Simulation summary

DD-PBE0 on HSE06 geometries gives a Fe-for-B substitution in zinc-blende boron nitride (charge 0, spin 5/2, about Td symmetry, nucleus: N with 4 B at 1.54 to 1.57 Å, 3.98 Å from the atom with the most spin, mean of 12 alike) a ¹⁴N Fermi contact hyperfine constant of 0.82 MHz, a dipolar hyperfine coupling T of ¹⁴N (A∥ = A_iso + 2T) of 0.21 MHz, a ¹⁴N nuclear quadrupole coupling constant of -0.34 MHz and a local spin population from Voronoi analysis of 0.011 electrons.

DD-PBE0 on HSE06 geometries predicts that a Ca-for-Al substitution paired with a Sc-for-Al substitution in aluminium nitride (charge 0, spin 1/2, about C1 symmetry, nucleus: N with 4 Al at 1.86 to 1.90 Å, 2.79 Å from the atom with the most spin) has a ¹⁴N Fermi contact hyperfine constant of 3.53 MHz, a dipolar hyperfine coupling T of ¹⁴N (A∥ = A_iso + 2T) of 3.17 MHz, a ¹⁴N nuclear quadrupole coupling constant of 0.09 MHz and a local spin population from Voronoi analysis of 0.055 electrons.